Simulation summary

Compound & Symmetry & Theory & Result \\
\hline
HfTi$_2$C$_2$N & No. 156 & MACE-MPA-0 (machine-learned potential) & stiffness matrix element C44 192.1 GPa; ν (Hill average) 0.212; polycrystalline P-wave velocity 7.987 km s⁻¹; aggregate shear-wave velocity V$_S$ 4.830 km s⁻¹; Θ$_D$ (elastic) 719.3 K \\
MgZn$_3$Se$_4$ & No. 215 & HSE06 & stiffness matrix element C44 34.69 GPa; ν (Hill average) 0.314; polycrystalline P-wave velocity 4.455 km s⁻¹; aggregate shear-wave velocity V$_S$ 2.319 km s⁻¹; Θ$_D$ (elastic) 268.3 K \\
LuZrGe & P4/nmm & PET-OMAD-S (machine-learned potential) & stiffness matrix element C44 18.87 GPa; ν (Hill average) 0.333; polycrystalline P-wave velocity 3.785 km s⁻¹; aggregate shear-wave velocity V$_S$ 1.894 km s⁻¹; Θ$_D$ (elastic) 227.9 K \\
CaCdSi & P63/mmc & HISS & stiffness matrix element C44 33.92 GPa; ν (Hill average) 0.204; polycrystalline P-wave velocity 4.896 km s⁻¹; aggregate shear-wave velocity V$_S$ 2.987 km s⁻¹; Θ$_D$ (elastic) 341.7 K \\
In$_6$GaAs$_7$ & No. 160 & PBEsol & stiffness matrix element C44 24.34 GPa; ν (Hill average) 0.292; calculated Vickers hardness (empirical relation) 4.136 GPa; polycrystalline P-wave velocity 4.101 km s⁻¹; aggregate shear-wave velocity V$_S$ 2.221 km s⁻¹; Θ$_D$ (elastic) 244.8 K \\
Mg$_4$IrRhSn$_2$ & No. 187 & PET-OMAD-S (machine-learned potential) & stiffness matrix element C44 34.08 GPa; ν (Hill average) 0.316; polycrystalline P-wave velocity 4.571 km s⁻¹; aggregate shear-wave velocity V$_S$ 2.372 km s⁻¹; Θ$_D$ (elastic) 297.0 K \\
Ni6SnSb & P-6m2 & SevenNet-l3i5 (machine-learned potential) & stiffness matrix element C44 44.31 GPa; ν (Hill average) 0.363; polycrystalline P-wave velocity 4.933 km s⁻¹; aggregate shear-wave velocity V$_S$ 2.290 km s⁻¹; Θ$_D$ (elastic) 327.8 K \\
In7P2Sb5 & R3m & PBEsol & stiffness matrix element C44 19.65 GPa; ν (Hill average) 0.301; calculated Vickers hardness (empirical relation) 3.256 GPa; polycrystalline P-wave velocity 3.716 km s⁻¹; aggregate shear-wave velocity V$_S$ 1.983 km s⁻¹; Θ$_D$ (elastic) 208.0 K \\
PbSn$_4$Te$_5$ & No. 166 & PBEsol & stiffness matrix element C44 49.08 GPa; ν (Hill average) 0.242; polycrystalline P-wave velocity 3.505 km s⁻¹; aggregate shear-wave velocity V$_S$ 2.046 km s⁻¹; Θ$_D$ (elastic) 213.7 K \\
Ba$_2$MgF$_6$ & No. 139 & PET-MAD-S 1.6+D3(BJ) (machine-learned potential) & stiffness matrix element C44 41.23 GPa; ν (Hill average) 0.258; polycrystalline P-wave velocity 4.860 km s⁻¹; aggregate shear-wave velocity V$_S$ 2.776 km s⁻¹; Θ$_D$ (elastic) 376.2 K \\
Hg$_3$S$_2$Se & No. 160 & PBEsol & stiffness matrix element C44 12.73 GPa; ν (Hill average) 0.378; polycrystalline P-wave velocity 3.135 km s⁻¹; aggregate shear-wave velocity V$_S$ 1.387 km s⁻¹; Θ$_D$ (elastic) 156.3 K \\
InNiSn & No. 216 & PBEsol & stiffness matrix element C44 40.54 GPa; orientationally averaged unscreened plasma frequency 6.818 eV; ρ$_{0λ}$ averaged over transport directions 10.75 10⁻¹⁶ Ω m²; ν (Hill average) 0.299; polycrystalline P-wave velocity 4.262 km s⁻¹; aggregate shear-wave velocity V$_S$ 2.283 km s⁻¹ \\
AgInSiS$_4$ & No. 82 & PET-OMat-S (machine-learned potential) & stiffness matrix element C44 25.29 GPa; ν (Hill average) 0.243; polycrystalline P-wave velocity 3.860 km s⁻¹; aggregate shear-wave velocity V$_S$ 2.248 km s⁻¹; Θ$_D$ (elastic) 259.6 K \\
V4InGaC2 & P-6m2 & MACE-MPA-0 (machine-learned potential) & stiffness matrix element C44 78.86 GPa; ν (Hill average) 0.284; polycrystalline P-wave velocity 6.500 km s⁻¹; aggregate shear-wave velocity V$_S$ 3.569 km s⁻¹; Θ$_D$ (elastic) 508.2 K \\
CoRh$_3$Sn$_8$ & No. 89 & MACE-MPA-0 (machine-learned potential) & stiffness matrix element C44 29.25 GPa; ν (Hill average) 0.315; polycrystalline P-wave velocity 4.294 km s⁻¹; aggregate shear-wave velocity V$_S$ 2.230 km s⁻¹; Θ$_D$ (elastic) 274.9 K \\
SnPtGe & No. 216 & AM05 & stiffness matrix element C44 13.63 GPa; ν (Hill average) 0.428; polycrystalline P-wave velocity 3.660 km s⁻¹; aggregate shear-wave velocity V$_S$ 1.300 km s⁻¹; Θ$_D$ (elastic) 160.8 K \\
Hf$_2$Zr$_2$CN$_3$ & No. 123 & SevenNet-0 (machine-learned potential) & stiffness matrix element C44 90.98 GPa; ν (Hill average) 0.305; polycrystalline P-wave velocity 6.338 km s⁻¹; aggregate shear-wave velocity V$_S$ 3.358 km s⁻¹; Θ$_D$ (elastic) 485.2 K \\
Sr2CuO2Cl & R-3m & PET-OMAD-S (machine-learned potential) & stiffness matrix element C44 18.14 GPa; ν (Hill average) 0.328; polycrystalline P-wave velocity 4.483 km s⁻¹; aggregate shear-wave velocity V$_S$ 2.270 km s⁻¹; Θ$_D$ (elastic) 275.7 K \\
AgInSiSe$_4$ & No. 82 & PET-MAD-S 1.6 (machine-learned potential) & stiffness matrix element C44 23.11 GPa; ν (Hill average) 0.281; polycrystalline P-wave velocity 3.280 km s⁻¹; aggregate shear-wave velocity V$_S$ 1.811 km s⁻¹; Θ$_D$ (elastic) 202.8 K \\
MgSmZn & P-62m & PET-OMat-S (machine-learned potential) & stiffness matrix element C44 31.80 GPa; ν (Hill average) 0.359; polycrystalline P-wave velocity 3.505 km s⁻¹; aggregate shear-wave velocity V$_S$ 1.645 km s⁻¹; Θ$_D$ (elastic) 191.8 K \\
Li$_2$CuBiS$_4$ & No. 121 & PET-MAD-S 1.6 (machine-learned potential) & stiffness matrix element C44 22.98 GPa; maximum zone-centre phonon frequency ω$_{max}$ of the modelled cell 381.5 1/cm; ν (Hill average) 0.319; polycrystalline P-wave velocity 4.086 km s⁻¹; aggregate shear-wave velocity V$_S$ 2.107 km s⁻¹; Θ$_D$ (elastic) 252.7 K \\
InPO4 & I41/amd & SevenNet-0+D3(BJ) (machine-learned potential) & stiffness matrix element C44 67.32 GPa; ν (Hill average) 0.331; polycrystalline P-wave velocity 6.715 km s⁻¹; aggregate shear-wave velocity V$_S$ 3.377 km s⁻¹; Θ$_D$ (elastic) 503.2 K \\
MgTiCuZn & No. 216 & HSE06 & stiffness matrix element C44 83.07 GPa; ν (Hill average) 0.257; polycrystalline P-wave velocity 5.587 km s⁻¹; aggregate shear-wave velocity V$_S$ 3.193 km s⁻¹; Θ$_D$ (elastic) 425.3 K \\
MgCdHg$_3$S$_5$ & No. 160 & PET-MAD-S 1.6 (machine-learned potential) & stiffness matrix element C44 12.35 GPa; ν (Hill average) 0.386; polycrystalline P-wave velocity 3.549 km s⁻¹; aggregate shear-wave velocity V$_S$ 1.527 km s⁻¹; Θ$_D$ (elastic) 175.0 K \\